Simulation summary

crystal & case & method & WBI_min(Ru–O_carboxyl) & highest WBI among the bonds from Ru to the ligand's carboxyl O atoms & Ru–N(amine) Wiberg bond index & lowest Ru–OH2 Wiberg bond index & max Wiberg BO for Ru–aqua bonds \\
\hline
[Ru(C$_{4}$H$_{5}$NO$_{4}$)(H$_{2}$O)$_{3}$]⁺(aq) & octahedral, doublet, ligand bound by 1 amine N and 2 carboxyl O; ligand, in any protonation state: L-aspartate & ωB97M-V/SMD//B3LYP-D4 with no outer waters & 0.51 & 0.52 & 0.48 & 0.26 & 0.32 \\